Computed values

Formula  System  Theory  Remark  Q<sub>Bader</sub> of Ru (ground state) [e]  Bader charge of Ru with the core hole (hole charge included) [e]
0.25 ML O(hcp)/Ru(0001)-(2×2)  surface Ru atom (bonded to 9 Ru, and to F of the adsorbate; 1.2 Å below the adsorbate-free surface's top heavy atom) beside reacted NF3 (split into FN (on Ru) and 2 × F (on Ru)), adsorbed at an areal density of 0.99/nm²  r²SCAN on r²SCAN+rVV10 geometries  other products may be lower  0.35  0.02
clean (110)-oriented RuAl surface  surface Ru atom (bonded to H, 6 Al and 4 Ru, and to Si of the adsorbate; 0.2 Å above the adsorbate-free surface's top heavy atom) beside intact adsorbed SiH3, adsorbed at an areal density of 1.00/nm²  r²SCAN on r²SCAN+rVV10 geometries  partly dissociated, with a bond stretched by over 18%; at best metastable, as a reacted form is lower  -1.49  -1.39